Compound & Symmetry & System & Theory & Remark & Result \\
\hline
rhombohedral Cu$_6$Al & R$\bar{3}$m & (11$\bar{2}$0) face, 3.9 Å thin film & HISS & doubtful & work function Φ 4.49 eV \\
LaY2Fe2Ni7 & C2 & - & PBEsol & doubtful: the average over energy may be far from the value at the Fermi level itself, and can even change the other way & density of states within about 0.4 eV of the Fermi energy 0.930 states/eV per atom \\
rhombohedral Sc$_3$IrO$_6$ & R$\bar{3}$ & - & DD-RSH-CAM & - & calculated width of the largest electronic gap close to E$_F$ 5.236 eV; calculated gap between the highest occupied and lowest unoccupied levels 5.236 eV \\
monoclinic TaSn$_2$S$_3$Se$_3$ & Cm & - & r²SCAN+D3(BJ) & - & formation enthalpy -0.66 eV atom⁻¹ \\
monoclinic ordered WS$_{1.5}$Te$_{0.5}$ & P2/m & - & HISS & - & conduction-band effective mass 0.51 m_e \\
monoclinic Hf$_2$NbTe$_6$ & C2/m & - & HSE06+D3(BJ) & - & average volume per atom 27.2 Å^3/atom \\
YAgAl4Ge2 & R-3m & (11-20) surface, 6.3 Å film & HSE06 & doubtful & calculated minimum direct band gap 0.265 eV \\
tetragonal Ni$_2$AuIn$_2$ & P4/mbm & (100) face, 6.9 Å thin film & vdW-DF3-opt2 & - & work function Φ 4.49 eV \\
RhCo & P4mm & (110) surface, 5.5 Å film & r²SCAN & - & net magnetic moment μ 1.47 μB/atom \\
orthorhombic TiCo & Pnma & (100) face, 5.2 Å thin film & r²SCAN & - & surface formation energy 2.48 J m-2 \\
monoclinic Ba$_2$VSeS$_3$ & P2$_1$ & - & PET-OMat-S (machine-learned potential) & - & average volume per atom 29.3 Å^3/atom \\
LiNi2IO6 & R3 & neutral O vacancy (4-fold site), 40-atom cell & PBEsol & - & calculated gap between the highest occupied and lowest unoccupied levels 0.000 eV \\
monoclinic Sc$_6$GeSe$_2$S$_3$ & C2/m & - & r²SCAN & - & lattice constant a 6.549 Å; unit-cell parameter b 11.34 Å; lattice constant c 6.554 Å; mass density 4.315 g/cc; mean nearest-neighbour (NN) spacing 2.631 Å; lattice parameter β (conventional cell) 109.5 degrees \\
monoclinic IrRhAl$_4$ & C2/m & (010) face, 5.4 Å thin film & PBEsol & doubtful & density of states within about 0.2 eV of the Fermi energy 0.626 states/eV per atom \\
SiSn & I213 & (001) surface, 7.1 Å film, hydrogen-capped & HSEsol & - & conduction band minimum below the vacuum level 3.80 eV \\
orthorhombic YAgHfS$_4$ & Imma & neutral S-on-Hf antisite, 28-atom simulation cell, with respect to the elemental phases & HSE06 & doubtful: it includes the strain energy of another functional's geometry & defect formation energy 8.31 eV \\
tetragonal ScGeTe & P4/nmm & - & HSE06 & doubtful: it includes the strain energy of another functional's geometry & formation enthalpy -0.88 eV atom⁻¹ \\
rhombohedral MnB$_2$GeO$_6$ & R$\bar{3}$ & neutral vacant O site, simulation box of 40 atoms & r²SCAN+rVV10 & - & net spin magnetization integrated over the cell 20 μB; largest atomic spin magnetic moment 4.431 μB \\
orthorhombic PbBrI & Pnma & (001) face, 10.6 Å thin film & HSEsol & - & conduction band minimum below the vacuum level 4.08 eV \\
La2CeSn3Bi6 & C2/m & - & r²SCAN & - & bulk modulus B 56 GPa \\
cubic PbF$_3$ & Fm$\bar{3}$m & (001) face, 4.5 Å thin film & r²SCAN+rVV10+SOC & - & conduction band minimum below the vacuum level 5.20 eV \\
monoclinic EuI$_2$ & - & (010) face, 8.1 Å thin film & PBEsol & - & largest atomic spin magnetic moment 6.937 μB \\
hexagonal LaPdSi & P6$_3$/mmc & Sn at the Si position, substitution level 1/8 & PET-OMAD-S (machine-learned potential) & - & substitution energy E$_{sub}$ 0.14 eV \\
monoclinic InZr$_5$N$_4$ & C2/m & - & r²SCAN & - & mass density 7.033 g/cc; unit-cell parameter b 3.291 Å; lattice constant c 6.615 Å; lattice parameter β (conventional cell) 103.6 degrees; mean bond length at the Zr site for 3-fold coordination 2.287 Å \\